Simulation summary

LiNb6O12 (space group P-1) by DFT-r2SCAN => mean atomic volume 11.3 Å^3/atom
Mg10Ni5Sc4O21 (magnesium nickel scandium oxide) (space group C2/m) by DFT-HSE06 => mean atomic volume 10.0 Å^3/atom